Compound & System & Method & Remark & Result \\
\hline
unimolecular gas-phase decomposition of TiCl(NH2)2 to TiCl(NH2) + NH2 & - & ωB97M-V//ωB97X-D3(BJ) & not checked against measurements & dissociation energy at 0 K 3.97 eV \\
bare Mo(110) slab & tricarbonyl(2,3-dimethylbutadiene)ruthenium adsorbed, 1.12 nm² supercell & transition-state theory on r²SCAN+rVV10 & - & molecular desorption activation energy from the local Arrhenius slope at 250 °C 5.62 eV; base-10 logarithm of the Arrhenius A factor for non-dissociative desorption in s⁻¹ at 250 °C 21.5; base-10 logarithm of the rate constant for desorption of the intact molecule in s⁻¹ at 150 °C -45.5; base-10 logarithm of the rate constant for desorption of the intact molecule in s⁻¹ at 250 °C -32.7; base-10 logarithm of the rate constant for desorption of the intact molecule in s⁻¹ at 350 °C -24.0; base-10 logarithm of the rate constant for desorption of the intact molecule in s⁻¹ at 450 °C -17.8 \\
gaseous SiH2Br2 & - & PBE0-D3(BJ) & - & magnitude of the electric dipole moment, μ 1.04 D; E_HOMO -8.60 eV; calculated HOMO–LUMO separation 7.78 eV; zero-point correction 50.9 kJ mol⁻¹; standard absolute entropy, 298 K 310 J/(mol K) \\
PhEt adsorbed on hydroxylated α-Al2O3(0001), with 15.3 bridging OH per nm² & coverage 0.73 per nm², intact & rev-vdW-DF2//r²SCAN+rVV10 & not checked against measurements & Ead (negative values indicate attraction to the surface) -0.58 eV \\